Simulation summary

Formula; System; Method; Mean Bader charge of Zr [e]; Mean Bader charge of O [e]
polar orthorhombic (Pca21) ZrO2; (011) film at -3% biaxial strain; r²SCAN+rVV10; 2.69; -1.34